Calculated properties

We ran DFT-r2SCAN on the interface between Re and InP(110) and found that its interface energy E_int is 1.10 J m⁻².
When the SrO(100) [Fm-3m]/BaO2(001) [I4/mmm] interface is calculated with r2SCAN+rVV10, the work of separation per unit area is 1.16 J m⁻², the shortest nearest-neighbor distance across the interface is 2.37 Å and the interfacial dipole is -0.657 eV.